First-principles data

Calculations on K4Ca4As3P (I4mm, tetragonal) with PBEsol yield a calculated energy gap of 1.49 eV.
With HSE06, we obtain for the (001) surface plane of TiTaO4 (P2/c, monoclinic) (7.5 Å thick film) (remark: doubtful) a calculated energy gap of 1.37 eV.